Calculated properties

* amorphous Ga-Zn mixed oxide with a molar Ga-to-Zn ratio of 2:1, Ga atom (bonded to 4 O; 3.60 Å from the defect) at an O vacancy (charge +2; the missing O was bonded to 2 Ga and 1 Zn; nearest metals Ga at 2.0 Å, Ga at 2.3 Å, Zn at 2.5 Å, Ga at 3.1 Å and Ga at 3.4 Å): HSE06 on r²SCAN geometries (remark: such values missed their lab check; a learned potential made the glass; includes a lasting rearrangement of the glass) quadrupole coupling C_Q of ⁷¹Ga 24.9 MHz
* amorphous In-Ga mixed oxide with a molar In-to-Ga ratio of 1:2, Ga atom (bonded to 5 O at 1.85 to 2.11 Å) (the lower in coupling of 2 such), melt-quench model no. 3, without defects: LAK on r²SCAN geometries (remark: such values missed their lab check; a learned potential made the glass) quadrupole coupling C_Q of ⁷¹Ga -14.8 MHz
* amorphous Ga-Zn mixed oxide with a molar Ga-to-Zn ratio of 5:1, Ga atom (bonded to 4 O at 1.78 to 1.92 Å), melt-quench model no. 3, without defects: r²SCAN with semicore states (remark: such values missed their lab check; a learned potential made the glass) quadrupole coupling C_Q of ⁷¹Ga 28.5 MHz